Crystal	Symmetry	Case	Functional	Remark	Result	lab value
LuTi2Ni4Pd5	P4/mmm	-	r2SCAN meta-GGA	-	net magnetic moment μ 0.00 Bohr magnetons per atom	-
gallium(III) molybdate	R-3	-	r2SCAN meta-GGA	-	volume 16.3 Å³ per atom	-
(113) LaNi3Ge3 surface	C2/m	without spin polarization	r2SCAN meta-GGA	-	surface energy γ 0.97 J/m²	-
MnAuF9	P-3	-	r2SCAN+rVV10	-	formation enthalpy -1.71 eV/atom	-
TlCu4Ni2Se4	C2/m	-	r2SCAN meta-GGA	-	mass density 7.28 g/cm^3; E_coh 3.53 eV/atom; density of states at the Fermi level 0.229 per eV per atom	-
CsSc2Zr2N5	R-3m	-	r2SCAN meta-GGA	-	volume 13.9 Å³ per atom	-
MoSn15Ge31Si16N	P1	-	r2SCAN meta-GGA	the magnetic order is undecided	net magnetic moment μ 0.03 Bohr magnetons per atom	-
Li2PbCd13Se16	I-42m	-	r2SCAN+rVV10	-	volume 28.0 Å³ per atom	-
Co3Ir	P2/m	-	r2SCAN meta-GGA	-	K_0 225 GPa	-
Ti2WAl	Fm-3m	-	r2SCAN meta-GGA	-	weighted surface energy of the Wulff shape 2.46 J/m²; percentage area of the main crystallographic form in the equilibrium habit 43 %; flatness of the minimum-surface-energy crystal shape 1; crystal elongation from the Wulff construction 1; sphericity of the equilibrium crystal shape 0.98; formation energy E_f of 5 nm NPs 0.027 eV/atom	-
Na2GeTeO6	R3	-	HSE06 hybrid DFT	-	computed smallest direct gap 5.08 eV; computed band-gap energy (incl. SOC) 4.94 eV	-
Cs2MgCl4	Pnma	-	r2SCAN+rVV10	-	net magnetic moment μ 0.00 Bohr magnetons per atom	-
Mg4NiO5	Ama2	-	r2SCAN+U	-	formation energy with respect to competing phases 74 meV atom⁻¹	-
KSrRu3As3	P4/nmm	-	r2SCAN+rVV10	-	K_0 49 GPa	-
(01-12) Al2SiO surface	R-3m	-	r2SCAN meta-GGA	-	surface energy γ 0.44 J/m²	-
NaCu3Sn2O6	C2/m	-	r2SCAN meta-GGA	-	mass density 5.75 g/cm^3; formation energy with respect to competing phases 19 meV atom⁻¹; E_coh 4.38 eV/atom	-
(110) TiNiCuSn surface	F-43m	-	r2SCAN meta-GGA	on (110), next to Cu, Ni and Ti	adsorption energy ΔE_ads of H2 dissociated into neighboring fragments, calculated with r2SCAN -1.57 eV	-
Ta3NbAs4	Pmm2	-	r2SCAN meta-GGA	-	formation enthalpy -0.68 eV/atom	-
(100) GaTiO3F surface	P4/m	-	r2SCAN meta-GGA	-	surface energy γ 0.37 J/m²	-
InNbMoO7	P-3	(0001) surface	r2SCAN+rVV10	-	semilocal ionization energy 9.24 eV; electron affinity χ from a semilocal functional 5.75 eV	-
CsIr4Ga3	P4/mmm	-	r2SCAN+rVV10	-	formation enthalpy 0.09 eV/atom	-
Ca2Hf7O16	P-31m	-	r2SCAN meta-GGA	-	mass density 8.58 g/cm^3; formation energy with respect to competing phases 69 meV atom⁻¹; E_coh 7.44 eV/atom	Ca2Hf7O16 (R-3): density = 8.346 g/cm³ (powder)
GdMg11FeSi11O36	Pm	-	r2SCAN meta-GGA	the magnetic order is undecided	magnetic energy difference ΔE = E_other − E_FM (lowest-energy other order) -10 meV per magnetic atom	-
W2CoGe	P4/nmm	-	r2SCAN meta-GGA	-	maximum on-site magnetic moment 1.73 Bohr magnetons; saturation magnetisation μ_0M_s 0.00 T; absolute DOS spin polarization at E_F 0.00 %; magnetic energy difference ΔE = E_other − E_FM (lowest-energy other order) -39.1 meV per magnetic atom	-